First-principles data

Co2FeNi [Pmm2] / RPA@PBEsol (remark: doubtful: it includes the strain energy of another functional's geometry) / excess enthalpy over a mechanical mixture of P-6m2 CoNi and P-6m2 CoFe: -98.21 meV/atom